Calculated properties

harmonic transition-state theory on r2SCAN+rVV10//rev-vdW-DF2 predicts that the surface reaction SiFN(CH3)2* → N(CH3)2* + SiF* on tetragonal MoSi2(110) (Mo/Si termination) (remark: the same calculation in rev-vdW-DF2 missed its lab check on barriers) has a log10 of the rate constant of the forward reaction in s⁻¹ at 200 °C of 3.5, a log10 of the rate constant of the forward reaction in s⁻¹ at 300 °C of 5.2, a log10 of the rate constant of the forward reaction in s⁻¹ at 400 °C of 6.5 and a log10(k_rev/s⁻¹) at 300 °C, per site at unit coverages of 7.9.